Calculated properties

With HISS, we obtain for a Ga vacancy near the interface of Al2O3 on GaN(0001) (in GaN, 6.1 Å from interface 1 (GaN (0001), Ga face, against Al2O3), 4 N neighbours) (remark: one site in one model; the defect moves or rebonds away from this site; the same calculation in HSE06 missed its lab check) a (+4/+3) charge transition level above the VBM of GaN of 0.31 eV and a (+3/0) charge transition level above the VBM of GaN of 1.07 eV.

With DFT-r2SCAN, we obtain for H_i near the Si3N4/GaN interfaces (polar faces of GaN) (0.0 Å into the amorphous Si3N4 from interface 2, the N face, (000-1), of GaN against Si3N4, bonded to 1 N at charge +1, bonded to 1 N at charge -1) (remark: one site in one model; one charge is only metastable; the defect moves or rebonds away from this site; the H stays a proton, with its electrons on the stack's own atoms; the same calculation in HSE06 missed its lab check) a (+1/0) charge transition level above the VBM of GaN of 2.62 eV.

Calculations on an O vacancy near the interface of SiO2 deposited on the polar faces of GaN (depth 0.7 Å in a-SiO2 from interface 1 with the Ga face (0001) of GaN, site with 2 Ga and 1 Si neighbours) with HISS (remark: one site in one model; a metastable level in HSE06; the same calculation in HSE06 missed its lab check) yield a (+2/+1) charge transition level above the VBM of GaN of 2.51 eV and a (+1/0) charge transition level above the VBM of GaN of 1.96 eV.